First-principles data

Within r²SCAN+D3(BJ)-ATM, Zn$_4$HfMg (space group P6/mmm) is found to have a D(E) averaged from about 0.2 eV below to about 0.2 eV above E$_F$ of 0.267 states/eV per atom. ZnPd$_5$Ti (space group P4/mmm) was studied in SG4, where its D(E) averaged from about 0.2 eV below to about 0.2 eV above E$_F$ equals 0.749 states/eV per atom. Within r²SCAN-L, ordered Sn$_{0.375}$Si$_{0.125}$Ge$_{0.5}$ (space group Cm) (at 2 GPa) is found to have a D(E) averaged from about 0.2 eV below to about 0.2 eV above E$_F$ of 0.073 states/eV per atom. CrMoN (space group P4/nmm) was studied in DFT-LDA, where its D(E) averaged from about 0.2 eV below to about 0.2 eV above E$_F$ equals 0.544 states/eV per atom. Within r²SCAN, Mo$_2$TaSi$_2$C$_5$ (space group P3m1) is found to have a D(E) averaged from about 0.2 eV below to about 0.2 eV above E$_F$ of 0.372 states/eV per atom. CuAl$_2$ (copper dialuminide) (space group P2$_1$/m) was studied in HSE, where its D(E) averaged from about 0.2 eV below to about 0.2 eV above E$_F$ equals 0.241 states/eV per atom. Ga$_2$In$_2$N$_3$As (space group Pmm2) was studied in DFT-LDA, where its D(E) averaged from about 0.2 eV below to about 0.2 eV above E$_F$ equals 0.111 states/eV per atom. Within HSEsol, Zn$_4$CuIrSi$_2$ (space group P$\bar{6}$m2) is found to have a D(E) averaged from about 0.2 eV below to about 0.2 eV above E$_F$ of 0.240 states/eV per atom. Sn$_2$MoNb$_5$ (space group P$\bar{4}$m2) was studied in r²SCAN+SOC, where its D(E) averaged from about 0.2 eV below to about 0.2 eV above E$_F$ equals 1.077 states/eV per atom. Sn$_2$S$_3$ (tin sesquisulfide) (space group P$\bar{3}$m1) (on the lattice of Sn2Se3) was studied in mBEEF, where its D(E) averaged from about 0.2 eV below to about 0.2 eV above E$_F$ equals 0.290 states/eV per atom. CrB-type tantalum monoboride was studied in TM, where its D(E) averaged from about 0.2 eV below to about 0.2 eV above E$_F$ equals 0.211 states/eV per atom and its mean magnitude of the group velocity on the Fermi surface equals 6.567 10⁵ m/s. Within DFT-LDA, LuPtGe3 (space group I4mm) (on the lattice of LaPtGe3) is found to have a D(E) averaged from about 0.2 eV below to about 0.2 eV above E$_F$ of 0.307 states/eV per atom. Within r²SCAN, Sn$_5$Mg (space group P$\bar{6}$2m) is found to have a D(E) averaged from about 0.2 eV below to about 0.2 eV above E$_F$ of 0.494 states/eV per atom. Within HISS, V$_3$HfP$_2$ (space group I4mm) is found to have a D(E) averaged from about 0.2 eV below to about 0.2 eV above E$_F$ of 0.411 states/eV per atom. Sn3Ge2Si3 (space group P3m1) was studied in GGA-PBEsol, where its D(E) averaged from about 0.2 eV below to about 0.2 eV above E$_F$ equals 0.185 states/eV per atom. Within HSE, AgAu$_2$Cu$_2$ (space group C2/c) (+0.75% biaxial strain in the (001) plane) is found to have a D(E) averaged from about 0.2 eV below to about 0.2 eV above E$_F$ of 0.229 states/eV per atom, an elastic strain energy of 0.898 meV atom⁻¹ and a mean in-plane normal stress in the tension-positive convention of 1.165 GPa. Within GGA-PBEsol, AlPt$_7$ (space group Fm$\bar{3}$m) (remark: doubtful) is found to have a D(E) averaged from about 0.2 eV below to about 0.2 eV above E$_F$ of 1.079 states/eV per atom. SnGaCa$_2$ (space group P4/mmm) was studied in DFT-LDA, where its D(E) averaged from about 0.2 eV below to about 0.2 eV above E$_F$ equals 0.394 states/eV per atom and its mean magnitude of the group velocity on the Fermi surface equals 7.870 10⁵ m/s. Within WC, W$_3$V$_2$Ta (space group Amm2) is found to have a D(E) averaged from about 0.2 eV below to about 0.2 eV above E$_F$ of 0.832 states/eV per atom. Within GGA-PBEsol, ordered Zr$_{0.5}$Ti$_{0.5}$CoCuIn (space group P$\bar{4}$m2) is found to have a D(E) averaged from about 0.2 eV below to about 0.2 eV above E$_F$ of 0.909 states/eV per atom, a polycrystalline shear modulus in the Voigt-Reuss-Hill approximation of 51.11 GPa, a Hill Young's modulus E$_H$ of 138.1 GPa, an elastic stiffness constant C$_{11}$ of 233.4 GPa, an elastic stiffness constant C$_{12}$ of 96.45 GPa and an elastic stiffness constant C$_{13}$ of 132.8 GPa. AuNi$_4$Hf (space group F$\bar{4}$3m) was studied in r²SCAN-L, where its D(E) averaged from about 0.2 eV below to about 0.2 eV above E$_F$ equals 0.640 states/eV per atom. VW$_4$N$_5$ (space group P$\bar{6}$m2) was studied in GGA-PBEsol, where its D(E) averaged from about 0.2 eV below to about 0.2 eV above E$_F$ equals 0.442 states/eV per atom, its polycrystalline shear modulus in the Voigt-Reuss-Hill approximation equals 194.8 GPa, its Hill Young's modulus E$_H$ equals 501.8 GPa, its elastic stiffness constant C$_{11}$ equals 674.8 GPa, its elastic stiffness constant C$_{12}$ equals 214.7 GPa and its elastic stiffness constant C$_{13}$ equals 249.9 GPa. Within HSE, Au$_4$NiMg$_2$ (space group I4/mmm) is found to have a D(E) averaged from about 0.2 eV below to about 0.2 eV above E$_F$ of 0.245 states/eV per atom. ordered PbGe$_{0.6}$Si$_{0.4}$ (space group R3m) (on the lattice of Sn5Ge3Si2) was studied in DFT-LDA (remark: doubtful), where its D(E) averaged from about 0.2 eV below to about 0.2 eV above E$_F$ equals 0.418 states/eV per atom.